Ga2 In1 Te3 (C2/m, no. 12), vacant Te site (VTe), site 4i at 0.47 0 0.68 | HSE06 (remark: further charges may be stable) | (2+/0) transition level above the valence band: 0.14 eV | (2+/0) transition level below the conduction band: 1.48 eV | (0/−) acceptor level above the valence band: 1.23 eV | (0/−) acceptor level below the conduction band: 0.39 eV | (−/2−) double acceptor level above the valence band: 1.31 eV | (−/2−) double acceptor level below the conduction band: 0.30 eV